Relaxed structures from a DFT study of hexafluoroacetylacetone (enol) adsorbed on bare In0.5Ga0.5As(110)

They can include metastable forms and reference structures, such as a clean host or a free molecule. Learned potentials proposed many of the starting structures, and made any amorphous part.

A slab (As30C5F6Ga15H2In15O2), relaxed in r2SCAN+rVV10 with the first 24 atoms held:
75
Lattice="10.1604 0 0 -0.0606 14.3474 0 0 0 30" pbc="T T F"
As 9.29 2.441 5
As 2.495 7.223 5.001
As 5.863 12.005 5.002
As 2.868 0.101 5.187
As 6.235 4.884 5.186
As 9.6 9.665 5.185
In 0.324 0.246 5.726
In 3.692 5.027 5.726
In 7.057 9.808 5.729
Ga 7.025 2.679 5.833
Ga 0.23 7.46 5.834
Ga 3.598 12.243 5.835
As 5.894 1.146 7.337
In 0.028 3.471 7.277
As 9.26 5.927 7.338
In 3.393 8.253 7.279
As 2.467 10.711 7.339
In 6.761 13.036 7.279
Ga 3.418 1.101 7.382
Ga 6.785 5.884 7.382
Ga -0.008 10.668 7.379
As 2.648 3.445 7.492
As 6.013 8.226 7.495
As 9.381 13.01 7.493
As 5.936 4.746 9.418
As 9.286 9.535 9.418
As 2.556 0.003 9.452
In 6.838 2.28 9.524
As 9.469 2.272 9.536
Ga 3.458 4.66 9.5
As 2.69 7.034 9.527
In 0.065 7.079 9.481
Ga 6.807 9.493 9.472
In 3.407 11.902 9.468
As 6.027 11.856 9.547
Ga 0.01 14.264 9.482
As 5.904 8.276 11.422
As 2.567 3.516 11.507
Ga 6.815 13.146 11.524
As 9.259 13.079 11.463
Ga 0.098 3.428 11.602
As 9.452 5.774 11.606
Ga 3.438 8.195 11.594
As 2.618 10.538 11.569
In 3.456 1.047 11.728
As 6.084 1.105 11.734
In 6.821 5.81 11.666
In -0.008 10.616 11.663
Ga 0.378 7.323 13.103
Ga 3.461 12.137 13.141
In 7.152 9.585 13.249
In 0.172 0.251 13.287
In 3.727 5.024 13.285
Ga 7.096 2.571 13.512
As 5.904 11.918 13.523
As 9.54 2.653 13.793
As 2.698 7.37 13.789
As 6.197 4.8 13.982
As 9.605 9.392 13.967
As 2.59 14.178 13.975
O 7.819 13.543 14.945
H 7.722 0.178 14.967
O 6.818 1.524 15.123
F 4.055 2.526 15.238
C 6.585 12.978 15.232
C 5.757 0.914 15.625
C 5.548 13.927 15.692
F 7.743 11.024 15.983
C 4.712 1.838 16.217
H 4.672 13.514 16.17
C 6.789 11.91 16.316
F 5.655 11.218 16.538
F 3.784 1.195 16.93
F 5.281 2.757 17.006
F 7.159 12.471 17.47

A slab (As30C5F6Ga15H2In15O2), relaxed in r2SCAN+rVV10 with the first 24 atoms held:
75
Lattice="10.1604 0 0 -0.0606 14.3474 0 0 0 30" pbc="T T F"
As 9.29 2.441 5
As 2.495 7.223 5.001
As 5.863 12.005 5.002
As 2.868 0.101 5.187
As 6.235 4.884 5.186
As 9.6 9.665 5.185
In 0.324 0.246 5.726
In 3.692 5.027 5.726
In 7.057 9.808 5.729
Ga 7.025 2.679 5.833
Ga 0.23 7.46 5.834
Ga 3.598 12.243 5.835
As 5.894 1.146 7.337
In 0.028 3.471 7.277
As 9.26 5.927 7.338
In 3.393 8.253 7.279
As 2.467 10.711 7.339
In 6.761 13.036 7.279
Ga 3.418 1.101 7.382
Ga 6.785 5.884 7.382
Ga -0.008 10.668 7.379
As 2.648 3.445 7.492
As 6.013 8.226 7.495
As 9.381 13.01 7.493
As 5.936 4.761 9.424
As 9.29 9.545 9.426
As 2.485 14.321 9.431
In 6.837 2.302 9.501
As 9.47 2.274 9.544
Ga 3.461 4.697 9.472
In 0.057 7.095 9.477
As 2.681 7.055 9.537
Ga 6.803 9.471 9.489
As 6.05 11.838 9.541
In 3.424 11.868 9.489
Ga 0.011 14.253 9.488
As 2.601 3.534 11.471
Ga 0.164 3.566 11.499
As 5.904 8.292 11.471
As 9.256 13.055 11.468
As 6.031 0.997 11.609
As 9.421 5.835 11.624
Ga 3.439 8.241 11.597
As 2.641 10.583 11.635
Ga 6.776 13.011 11.622
In 3.42 1.036 11.685
In 6.785 5.821 11.692
In 0.008 10.591 11.694
Ga 0.329 7.359 13.18
In 7.035 9.797 13.249
Ga 3.74 12.124 13.152
In 0.406 0.034 13.295
In 3.63 5.066 13.297
Ga 6.839 2.417 13.4
As 9.319 2.355 13.389
As 2.673 7.416 13.799
As 6.068 12.141 13.821
As 6.102 4.679 13.951
As 9.502 9.422 13.985
As 2.8 14.194 14.017
F 1.665 3.659 14.775
O 9.329 4.737 14.954
H 8.373 4.926 14.985
O 6.818 1.537 15.066
C 9.485 3.347 15.177
C 0.759 3.21 15.694
F 1.074 1.936 15.956
C 7.446 2.037 16.105
C 8.557 2.801 16.216
F 0.961 3.921 16.804
H 8.824 3.092 17.225
C 6.71 1.64 17.38
F 5.46 2.139 17.365
F 6.606 0.304 17.464
F 7.3 2.071 18.504

A slab (As30C5F6Ga15H2In15O2), relaxed in r2SCAN+rVV10 with the first 24 atoms held:
75
Lattice="10.1604 0 0 -0.0606 14.3474 0 0 0 30" pbc="T T F"
As 9.29 2.441 5
As 2.495 7.223 5.001
As 5.863 12.005 5.002
As 2.868 0.101 5.187
As 6.235 4.884 5.186
As 9.6 9.665 5.185
In 0.324 0.246 5.726
In 3.692 5.027 5.726
In 7.057 9.808 5.729
Ga 7.025 2.679 5.833
Ga 0.23 7.46 5.834
Ga 3.598 12.243 5.835
As 5.894 1.146 7.337
In 0.028 3.471 7.277
As 9.26 5.927 7.338
In 3.393 8.253 7.279
As 2.467 10.711 7.339
In 6.761 13.036 7.279
Ga 3.418 1.101 7.382
Ga 6.785 5.884 7.382
Ga -0.008 10.668 7.379
As 2.648 3.445 7.492
As 6.013 8.226 7.495
As 9.381 13.01 7.493
As 5.925 4.736 9.415
As 9.288 9.563 9.437
As 2.499 14.33 9.427
In 6.86 2.28 9.495
As 9.48 2.253 9.519
Ga 3.442 4.694 9.481
In 0.049 7.11 9.468
As 2.672 7.064 9.532
Ga 6.811 9.486 9.474
In 3.413 11.877 9.495
Ga 0.015 14.238 9.505
As 6.046 11.851 9.573
As 5.868 8.245 11.408
As 2.535 3.528 11.457
Ga 0.068 3.439 11.567
As 9.431 5.777 11.569
Ga 3.406 8.231 11.609
As 2.604 10.588 11.642
Ga 6.902 13.102 11.569
As 9.341 13.134 11.556
As 6.077 1.045 11.67
In 3.437 1.075 11.667
In 6.805 5.797 11.667
In -0.027 10.636 11.708
Ga 0.347 7.297 13.095
Ga 7.167 2.628 13.17
In 3.676 5.018 13.239
In 7.098 9.543 13.238
Ga 3.491 12.24 13.178
In 0.225 0.248 13.518
As 5.924 11.873 13.548
As 9.504 2.693 13.767
As 2.67 7.355 13.79
As 2.801 0.008 13.969
As 6.142 4.674 13.973
As 9.538 9.333 13.97
O 9.15 13.878 15.179
F 1.04 11.851 15.291
H 7.49 14.287 15.271
C 6.559 12.647 15.435
O 6.546 14.022 15.387
C 9.018 12.682 15.701
C 7.846 12.024 15.814
F 4.266 12.667 16.148
H 7.821 11.056 16.294
C 0.132 12.094 16.278
F 5.384 10.831 16.421
C 5.482 12.179 16.425
F 10.103 10.945 16.932
F 0.712 12.96 17.118
F 5.79 12.559 17.668

A slab (As30C5F6Ga15H2In15O2), relaxed in r2SCAN+rVV10 with the first 24 atoms held:
75
Lattice="10.1604 0 0 -0.0606 14.3474 0 0 0 30" pbc="T T F"
As 9.29 2.441 5
As 2.495 7.223 5.001
As 5.863 12.005 5.002
As 2.868 0.101 5.187
As 6.235 4.884 5.186
As 9.6 9.665 5.185
In 0.324 0.246 5.726
In 3.692 5.027 5.726
In 7.057 9.808 5.729
Ga 7.025 2.679 5.833
Ga 0.23 7.46 5.834
Ga 3.598 12.243 5.835
As 5.894 1.146 7.337
In 0.028 3.471 7.277
As 9.26 5.927 7.338
In 3.393 8.253 7.279
As 2.467 10.711 7.339
In 6.761 13.036 7.279
Ga 3.418 1.101 7.382
Ga 6.785 5.884 7.382
Ga -0.008 10.668 7.379
As 2.648 3.445 7.492
As 6.013 8.226 7.495
As 9.381 13.01 7.493
As 9.295 9.54 9.422
As 2.497 14.335 9.441
In 6.841 2.313 9.489
As 9.466 2.269 9.524
Ga 3.44 4.679 9.495
As 5.926 4.776 9.451
As 2.666 7.041 9.517
In 0.046 7.075 9.5
Ga 6.814 9.479 9.48
As 6.045 11.84 9.538
In 3.422 11.88 9.482
Ga 0.008 14.268 9.476
As 2.526 3.522 11.492
As 5.893 8.283 11.452
As 9.251 13.139 11.474
As 6.062 1.032 11.643
Ga 0.052 3.421 11.594
As 9.446 5.754 11.611
Ga 3.422 8.207 11.565
As 2.667 10.579 11.626
In 0.067 10.734 11.584
Ga 6.785 13.036 11.591
In 3.432 1.068 11.704
In 6.828 5.822 11.729
Ga 7.14 2.595 13.165
Ga 3.627 12.19 13.162
In 0.277 0.261 13.287
In 3.704 4.987 13.283
In 6.782 9.881 13.27
Ga 0.328 7.026 13.393
As 9.314 9.209 13.516
As 2.725 7.345 13.738
As 9.475 2.611 13.816
As 5.98 12.25 13.82
As 6.165 4.645 14.013
As 2.687 14.246 13.986
F 9.604 12.025 14.894
H 1.956 9.358 14.988
O 1.4 10.158 14.992
O 9.873 6.546 15.102
C 0.075 9.747 15.265
C 9.558 11.012 15.8
F 8.264 10.798 16.085
C 9.98 7.327 16.152
C -0.029 8.665 16.291
F -0.012 11.462 16.909
H 0.062 9.018 17.311
F 0.773 5.592 17.432
F 8.774 5.765 17.442
C 9.915 6.473 17.414
F 9.979 7.181 18.551
